Simulation summary

| compound | functional | closest Nb separation at the diffusion saddle point (lowest-barrier hop) [Å] | h_TS of the easiest hop (zero at the clean surface's outermost atom) [Å] | Bader charge at the transition state for the most favourable hop [e] | adatom local spin magnetic moment, magnitude, by Hirshfeld analysis at the saddle of the minimum-barrier hop [μB] |
|---|---|---|---|---|---|
| nickel adatom on niobium (110) | r2SCAN+rVV10 | 2.37 | 1.78 | -0.63 | 0.00 |